{"formula": "MoGaO3", "sg": "C2/c", "xc": "PET-OMat-S (machine-learned potential)", "remark": "not the ground state", "K_0 [GPa]": 136}
{"formula": "Hf2CrRh", "sg": "P4/mmm", "xc": "PBEsol", "K_0 [GPa]": 172}
{"formula": "Ba1 P2 Pd8", "sg": "C2/m", "xc": "MACE-MPA-0 (machine-learned potential)", "K_0 [GPa]": 111}
{"formula": "Al1 Ni4", "sg": "I4/m", "xc": "EAM (force field)", "K_0 [GPa]": 172}
{"formula": "Al2 Ga2 P1 Sb3", "sg": "Cm", "xc": "PBEsol", "K_0 [GPa]": 59}
{"formula": "La5 Ru1 Te4", "sg": "I4/m", "xc": "PET-OMAD-S (machine-learned potential)", "K_0 [GPa]": 53}
{"formula": "Cr1 N4 Ta4 W3", "sg": "I4mm", "xc": "MACE-MPA-0 (machine-learned potential)", "K_0 [GPa]": 311}
{"formula": "Co1 Cu2 Ni3", "sg": "P-3m1", "xc": "r2SCAN", "K_0 [GPa]": 196}
{"formula": "RbKAu2", "sg": "Amm2", "xc": "PBEsol", "K_0 [GPa]": 18}
{"formula": "B3 C2 Nb1 Zr5", "sg": "C2/m", "xc": "MACE-MPA-0 (machine-learned potential)", "K_0 [GPa]": 181}
{"formula": "CuSi2P3", "sg": "Cm", "xc": "r2SCAN", "K_0 [GPa]": 106}
{"formula": "Au1 I6 Tl1", "sg": "C2/m", "xc": "PBEsol", "K_0 [GPa]": 11}
{"formula": "Hf1 S1 Se9 Zr4", "sg": "Cm", "xc": "PET-MAD-S 1.6+D3(BJ) (machine-learned potential)", "K_0 [GPa]": 36}
{"formula": "C2 Mn4 Pt1 V1", "sg": "Immm", "xc": "MACE-MPA-0 (machine-learned potential)", "remark": "doubtful: it relaxed to a cell whose proportions differ from the given one's by over 8%", "K_0 [GPa]": 203}
{"formula": "Co3 Mo1 Ni4", "sg": "I4/mmm", "xc": "SevenNet-l3i5 (machine-learned potential)", "K_0 [GPa]": 247}
{"formula": "Br1 I1 Mg2 Se1", "sg": "C2/m", "xc": "r2SCAN+D3(BJ)", "K_0 [GPa]": 26}